DFT results

We ran DFT-r2SCAN on Mg$_4$SnGeO$_8$ in F-43m and found that its average volume per atom is 10.6 Å^3/atom.
When BeZnTe2 in P3m1 (-1.5% biaxial strain in the (0001) plane) is calculated with DFT-r2SCAN, the average volume per atom is 25.0 Å^3/atom.